{"formula": "aqueous conversion of [Cr(C2H8N2)2(H2O)2]³⁺ (octahedral, quartet, ligand bound by 4 amine N) to [Cr(C2H8N2)(C2H9N2)(OH)(H2O)2]³⁺ (octahedral, quartet, ligand bound by 3 amine N, protonated at amine N)", "case": "balanced by liquid water; ligand, in any protonation state: ethylenediamine", "xc": "r2SCAN-D4/SMD//B3LYP-D4 with no outer waters", "remark": "not checked against measurements", "standard Gibbs energy change at 25 °C [kJ/mol]": 6.7}
{"formula": "aqueous conversion of [Mn(CH2N5)(OH)(H2O)4] (octahedral, sextet, ligand bound by 1 ring N) to [Mn(CH2N5)(OH)(H2O)3] (trigonal bipyramidal, sextet, ligand bound by 1 ring N)", "case": "balanced by liquid water; ligand, in any protonation state: 5-aminotetrazolate", "xc": "ωB97M-V/SMD//B3LYP-D4 with 12 explicit outer waters and a learned potential's vibrations", "remark": "not checked against measurements; unsure by about 10 kJ/mol", "standard Gibbs energy change at 25 °C [kJ/mol]": 14.0}
{"formula": "the aqueous conversion of [Sc(C6H4O2)(H2O)4]⁺ (octahedral, singlet, ligand bound by 2 phenolic O) to [Sc(C6H4O2)(H2O)5]⁺ (capped trigonal prismatic, singlet, ligand bound by 2 phenolic O)", "case": "balanced by liquid water; ligand, in any protonation state: catecholate", "xc": "ωB97M-V/SMD//B3LYP-D4 with 12 explicit outer waters and a learned potential's vibrations", "remark": "not checked against measurements; unsure by about 10 kJ/mol", "standard Gibbs energy change at 25 °C [kJ/mol]": 4.0}
{"formula": "aqueous conversion of [MoO2(C4H4O5)(OH)(H2O)]⁻ (distorted octahedral, singlet, ligand bound by 1 alcohol O and 1 carboxyl O, protonated at carboxyl O) to [MoO2(C4H4O5)(OH)]⁻ (octahedral, singlet, ligand bound by 1 alcohol O and 2 carboxyl O, protonated at carboxyl O)", "case": "balanced by liquid water; ligand, in any protonation state: L-malate", "xc": "LC-ωPBE-D3(BJ)/SMD//B3LYP-D4 with no outer waters", "remark": "not checked against measurements", "standard Gibbs energy change at 25 °C [kJ/mol]": -12.0}
{"formula": "aqueous conversion of [La(C6H4O2)(OH)(H2O)4] (distorted pentagonal bipyramidal, singlet, ligand bound by 2 phenolic O) to [La(C6H4O2)(OH)(H2O)3] (trigonal prismatic, singlet, ligand bound by 2 phenolic O)", "case": "balanced by liquid water; ligand, in any protonation state: catecholate", "xc": "r2SCAN-D4/SMD//B3LYP-D4 with no outer waters", "remark": "not checked against measurements", "standard Gibbs energy change at 25 °C [kJ/mol]": -8.0}
{"formula": "aqueous conversion of [Pd(C10H12N2O8)]²⁻ (square planar, singlet, ligand bound by 2 amine N and 2 carboxyl O) to [Pd(C10H12N2O8)(H2O)]²⁻ (square planar, singlet, ligand bound by 2 amine N and 1 carboxyl O)", "case": "balanced by liquid water; ligand, in any protonation state: ethylenediaminetetraacetate", "xc": "PBE0-D3(BJ)/SMD//B3LYP-D4 with no outer waters", "remark": "not checked against measurements", "standard Gibbs energy change at 25 °C [kJ/mol]": 17.2}
{"formula": "aqueous conversion of [As(C4H2O6)(OH)3]²⁻ (octahedral, singlet, ligand bound by 2 alcohol O and 1 carboxyl O) to [AsO(C4H3O6)(OH)2]²⁻ (trigonal bipyramidal, singlet, ligand bound by 1 alcohol O and 1 carboxyl O, protonated at alcohol O)", "case": "balanced by liquid water; ligand, in any protonation state: L-tartrate", "xc": "LC-ωPBE-D3(BJ)/SMD//B3LYP-D4 with no outer waters", "remark": "not checked against measurements", "standard Gibbs energy change at 25 °C [kJ/mol]": 11.3}
{"formula": "aqueous conversion of [Ba(C2H4NO2)(H2O)8]⁺ (capped square antiprismatic, singlet, ligand bound by 1 carboxyl O) to [Ba(C2H4NO2)(H2O)6]⁺ (capped trigonal prismatic, singlet, ligand bound by 1 carboxyl O)", "case": "balanced by liquid water; ligand, in any protonation state: glycinate", "xc": "LC-ωPBE-D3(BJ)/SMD//B3LYP-D4 with no outer waters", "remark": "not checked against measurements", "standard Gibbs energy change at 25 °C [kJ/mol]": -14.4}
{"formula": "aqueous conversion of [WF(OH)3(H2O)2] (distorted octahedral, triplet) to [WOF(OH)(H2O)3] (octahedral, singlet)", "case": "mass-balanced with liquid-phase water", "xc": "r2SCAN-D4/SMD//B3LYP-D4 with no outer waters", "remark": "not checked against measurements", "standard Gibbs energy change at 25 °C [kJ/mol]": 56.9}
{"formula": "aqueous conversion of [Co(HSO4)(H2O)5]²⁺ (octahedral, singlet, ligand bound by 1 sulfuryl O, protonated at sulfuryl O) to [Co(HSO4)(H2O)5]²⁺ (octahedral, quintet, ligand bound by 1 sulfuryl O, protonated at sulfuryl O)", "case": "ligand, in any protonation state: sulfate", "xc": "r2SCAN-D4/SMD//B3LYP-D4 with no outer waters", "remark": "not checked against measurements", "standard Gibbs energy change at 25 °C [kJ/mol]": 35.0}
{"formula": "the aqueous conversion of [Ge(C2H5NO2)(OH)(H2O)]⁺ (trigonal pyramidal, singlet, ligand bound by 1 carboxyl O, protonated at amine N) to [Ge(C2H4NO2)(H2O)]⁺ (trigonal pyramidal, singlet, ligand bound by 1 amine N and 1 carboxyl O)", "case": "balanced by liquid water; ligand, in any protonation state: glycinate", "xc": "ωB97M-V/SMD//B3LYP-D4 with no outer waters", "remark": "not checked against measurements", "standard Gibbs energy change at 25 °C [kJ/mol]": 3.0}
{"formula": "aqueous conversion of [Al(C2H4NO2)3] (octahedral, singlet, ligand bound by 3 amine N and 3 carboxyl O) to [Al(C2H4NO2)2(C2H5NO2)(OH)] (octahedral, singlet, ligand bound by 2 amine N and 3 carboxyl O, protonated at amine N)", "case": "balanced by liquid water; ligand, in any protonation state: glycinate", "xc": "LC-ωPBE-D3(BJ)/SMD//B3LYP-D4 with no outer waters", "remark": "not checked against measurements", "standard Gibbs energy change at 25 °C [kJ/mol]": 31.6}